Calculated properties

Hf11NiO24 [P-1, #2]; HSE06; calculated band gap: 2.09 eV
La2TeS2 [I-42d]; HSE06; calculated band gap: 2.02 eV